Calculated properties

Compound; Symmetry; System; Theory; Remark; Result
pristine Ru(0001); -; "reaction [C4H9S]* + AlMe2(OiPr) → Me* + [C4H9S]AlMe(OiPr) (AlMe2(OiPr) = isopropoxodimethylaluminium) at a full inhibitor layer of butanethiol (bound by BuSH → C4H9S* + ½ H2; 5.7 per nm²), 10 Pa gas pressure, 1.57 nm² cell"; transition-state theory on r2SCAN+rVV10; "not checked against measurements; from a constrained structure, not a true saddle; with estimated vibrations"; "log10 of the net rate per site in s⁻¹ at 150 °C, ignoring competing reactions -22.7; log10 of the net rate per site in s⁻¹ at 250 °C, ignoring competing reactions -18.8; log10 of the net rate per site in s⁻¹ at 350 °C, ignoring competing reactions -16.2"
NaCl-type BiY; -; crystal structure from r2SCAN; LAK; without dispersion, so weakly bound layers or chains may lie too far apart; ⟨v_F⟩ 7.37 ×10⁵ m/s
amorphous Si40O40N18C10H14 cell representing SiOCN with 11 at.% H; -; reaction Si-N + HCl → Si-Cl + H-N of one molecule with one Si-N bond, at one 1.81 Å bond picked as typical, with the attacked Si bonded to 2 O and 2 N, and the leaving N to 3 Si at angles of 106° and 127° to the bond, before the molecule comes; r2SCAN+rVV10; the glass is a bond-switching model; "net Bader charge of the silicon atom under attack 3.16 e; net Bader charge on the departing N -2.30 e"
MFM capacitor at 0 V (ferroelectric: tetragonal P4mm PbTiO3 (001), both electrodes: Pt (001)); -; 17 cation planes thick, ending in PbO, fcc Pt strained to fit the film, single domain, with Ba in place of all the outermost cations at its top interface, polarized toward the top interface, planes counted from the interface that the polarization points away from; r2SCAN+rVV10; not checked against measurements; "Fermi-level density of states of cation layer 7 6.1e-06 per eV per cation; Fermi-level density of states of cation layer 8 7.7e-06 per eV per cation; Fermi-level density of states of cation layer 9 4.4e-07 per eV per cation; Fermi-level density of states of cation layer 10 2.8e-06 per eV per cation; Fermi-level density of states of cation layer 11 1.1e-06 per eV per cation; Fermi-level density of states of cation layer 12 2.9e-05 per eV per cation"
first intermediate in the aqueous cleavage of the Ge-Ge bond of Ge(GeH3)(OH)2-GeH3 (a cluster model of germanium) by OH⁻ with N(CH3)4⁺; -; "3 further explicit waters, etchant at 1 mol/L, its parts already together, associative path; at this point: adduct"; ωB97M-V/SMD//B3LYP-D4; -; "Wiberg bond order between the central Ge and the leaving Ge 0.92; IAO-derived charge of the germanium center 0.94 e; partial charge on the leaving germanium from intrinsic atomic orbital analysis 0.22 e"
gas-phase ion-pair formation e⁻ + Mo(O)Et → MoO⁻ + C2H5⁺ + e⁻; -; -; CCSD(T)//ωB97X-D3(BJ); "not checked against measurements; some of this molecule's thresholds have a large triples correction; a ground state's spin is unsure"; thermochemical onset at 0 K 9.59 eV
gas-phase reaction SiMe3(NHMe) → SiHMe3 + HN=CH2; -; -; ωB97M(2)//PBE0-D3(BJ); not checked against measurements; enthalpy of activation, ΔH‡, at T = 298 K for one step 341.4 kJ mol⁻¹
the first transition state in the aqueous oxidation of the Si-Si bond of SiH(OH)2-SiH3 (a cluster model of silicon) by H2O2; -; "3 further explicit waters, etchant at 1 mol/L, multistep oxidation; at this point: Si-O forms and 3 H transfers"; ωB97M-V/SMD//B3LYP-D4; -; "Wiberg bond order between the central Si and the leaving Si 0.85; IAO-derived charge of the silicon center 1.25 e; partial charge on the leaving silicon from intrinsic atomic orbital analysis 0.25 e; Wiberg bond index of the forming Si–O bond 0.44"
monoclinic HfO2; -; molybdenum-for-hafnium substitution, net magnetization 1 μB (q = +1), 2 μB (q = 0); r²SCAN; "the host also self-traps holes; such values missed their lab check"; free-to-bound emission linewidth at 0 K (hole capture in charge state 0) 0.50 eV
alpha-Al2O3; R-3c; Bi on Al's site, neutral, averaged over directions; PBEsol (partly with r2SCAN force constants) + T-matrix and Boltzmann transport; "the same calculation in r2SCAN missed its lab check; may not be converged in the phonon mesh"; "k_L (300 K, defect conc. 1e17 cm⁻³) 36.4 W/m-K; κ_lat(300 K) at a defect concentration of 1×10¹⁸ cm⁻³ 36.0 W/m-K; k_L (300 K, defect conc. 1e19 cm⁻³) 33.2 W/m-K; 300 K lattice thermal conductivity at a defect density of 1E20 cm-3 23.0 W/m-K; lattice thermal conductivity at 300 K for a defect concentration of 1 × 10²¹ cm⁻³ 8.78 W/m-K"
zinc-blende Ge0.5Si0.5; -; bromine-for-germanium substitution; DD-RSH-CAM; a charge may not be stable; "q_max (stable charge states) 2 e; lowest value of q among the stable charge states -1 e"
GaSb; -; nitrogen interstitial defect, under the most favourable growth conditions for the dopant, Δμ_N = -1.03 eV relative to the elemental phase; r2SCAN+rVV10 with HSE06 band edges; "an unsure finite-size correction; a lower state may be missing; not checked against measurements"; "formation energy E_f of the defect with charge -1 for a Fermi level at the top of the valence band 4.00 eV; formation energy E_f of the defect with charge -3 for a Fermi level at the top of the valence band 6.49 eV; formation energy with the Fermi level at midgap 3.56 eV"
one Cl atom on free-standing graphene with a six-atom hole (one ring) whose 6 rim atoms are replaced by N; -; where it lands; HSE06-D3(BJ) on r2SCAN+rVV10 geometries; -; net spin moment 1 Bohr magnetons
rutile TiO2 with 1 Mg for Ti and 1 O vacancy in 12 formula units; -; lowest arrangement found, stress-free, space group Pm; DD-PBE0 on r2SCAN+rVV10 geometries; not checked against measurements; calculated E_gap 3.4 eV
8-formula-unit CaTiO3 perovskite supercell with 2 Zr substituted for Ti; -; a single unstressed quasi-random cell; PBEsol; not checked against measurements; relative energy ΔE referenced to 0.75 perovskite CaTiO3 and 0.25 perovskite CaZrO3 61.1 meV per formula unit
the gas-phase dissociation C2F5I → C2F5 + I; -; parent molecule: pentafluoroiodoethane; CCSD(T)//ωB97X-D3(BJ); not checked against measurements; bond dissociation energy at 0 K 2.21 eV
monoclinic (P21/c) ZrO2 with Ba on 3.12% of the cation sites and Nb on 6.25% of the cation sites; -; stress-free, one quasi-random Zr29Nb2BaO64 cell; PBEsol; -; "⟨ε^S⟩, static relative permittivity 22.5; smallest principal static relative permittivity, strain-clamped 17.8; intermediate principal static dielectric constant at constant strain 23.8; ε_max^S (static, largest principal value) 25.7"
asymmetric 21.8° grain boundary (1 -5 3)/(1 -17 5) (Σ21) in bcc W; -; -; r²SCAN; not checked against measurements; grain boundary formation energy 2.79 J/m2
gaseous SbFCl2; -; name: dichlorofluoroantimony; binary-encounter-Bethe (BEB) theory on Hartree-Fock orbitals with an ωB97M-V threshold; not checked against measurements; "maximum total ionisation cross section by electron impact 10.4 Å²; electron ionization (EI) cross-section peak energy 74 eV"
SiO adsorbed on the Si-terminated NiSi2(111) surface; -; -; detailed balance with unit sticking on optB88-vdW//rev-vdW-DF2; the same calculation in rev-vdW-DF2 missed its lab check on binding energies; "lg(k_des/s⁻¹) at T = 200 °C -9.6; lg(k_des/s⁻¹) at T = 300 °C -5.0; lg(k_des/s⁻¹) at T = 400 °C -1.9"
an extra Mo atom in amorphous In2O3; -; charge +6, mean over cells; DD-PBE0 on r2SCAN geometries; "not checked against measurements; a learned potential made the glass; a saddle is unconfirmed; a lower path may be missing"; barrier to diffuse 10 Å from its lowest-energy site 5.28 eV
a-In-Ga-Zn-O (In:Ga:Zn = 2:2:1) containing an F_i defect; -; site occupied as fluoride at defect charge -1, F lying 2.05 Å from one Zn and 2.25 and 2.30 Å from two In cations, electron chemical potential at the CBM, ½F2 reference state; r²SCAN; "a learned potential made the glass; not checked against measurements; one site in one model"; defect formation energy E^f[X^q] for q = -1 -3.92 eV
NH2/H-terminated Si(100)-(2×1) (one of each per dimer, all NH2 on the same side of the dimer row); -; Mg atom (bonded to 7 C, and to 2 N of the surface) of intact adsorbed MgCp2, surface coverage 0.85 nm⁻²; PBEsol ΔSCF on r2SCAN+rVV10 geometries; "not checked against measurements; partly dissociated, with a bond stretched by over 18%"; core-level Mg 2p3/2 binding-energy shift (relative to Mg bonded to 10 C in gaseous MgCp2) -2.32 eV
ordered Hf0.5Zr0.5O2; Pc, no. 7; oxygen monovacancy adjacent to a nitrogen-for-oxygen substitution, chemically ordered alloy, most stable configuration at every charge state; HSE06; "the supercell may bias an open shell's anisotropy; its two charges lie on unlike sites or axes; not checked against measurements"; "thermodynamic transition level ε(+1/0) relative to the valence band maximum at a hydrostatic volumetric strain of -1.5% 4.007 eV; thermodynamic transition level ε(+1/0) relative to the valence band maximum at a hydrostatic volumetric strain of +1.5% 4.052 eV; ε(+1/0) − E_VBM at -2% biaxial (001) strain 4.007 eV; CTL (+1/0) referenced to the valence band edge at -1% strain, uniaxial loading along [100] 4.019 eV; CTL (+1/0) referenced to the valence band edge at +1% strain, uniaxial loading along [100] 4.040 eV"